DFT results

Crystal	Space group	System	Theory	Unit-cell parameter a [angstrom]	Cell length c [angstrom]	Mass density [g/cm3]	Nearest-neighbor distance averaged over all atoms [angstrom]	Minimum distance from Na to its nearest neighbors [angstrom]	Longest Na bond length in the first coordination shell [angstrom]
NaLiFe2P2	P4mm	-0.5% biaxial strain in the (001) plane	DFT-PBEsol	3.683	6.484	3.843	2.387	2.880	3.683